Computed values

4H-CSi, H_i–O_i complex, 4H polytype, charge +1, Cs symmetry by PBEsol at r²SCAN's lattice => bond length H-C (at the defect) 1.109 Å, bond length O-C (at the defect) 1.412 Å
diamond (C), N_C–H_i complex, charge 0, C3v symmetry by HSE06 at r²SCAN's lattice => bond length H-C (at the defect) 1.036 Å, bond length N-H (at the defect) 1.304 Å